{"compound": "BeCsF3", "space_group": "#19", "system": "(100) surface, 9.6 Å slab", "method": "r2SCAN", "ionization potential [eV]": 7.29}
{"compound": "H-type lanthanum disilicate", "system": "In on the La site (In_La) (site 1 of 4), on 1 of 8 sublattice sites", "method": "HSE06", "substitution energy [eV]": 6.81}